DFT results

C substituting for Mo (C_Mo) in 3R-MoS2 (#160) was studied in HSE06, where its nearest-neighbour C–S distance, charge state 0 equals 1.83 Å, its Δr(C) from the lattice site, q = 0 equals 0.90 Å, its nearest-neighbour C–S distance, charge state -1 equals 1.82 Å, its Δr(C) from the lattice site, q = -1 equals 0.85 Å, its nearest-neighbour C–S distance, charge state -2 equals 1.82 Å and its Δr(C) from the lattice site, q = -2 equals 0.81 Å.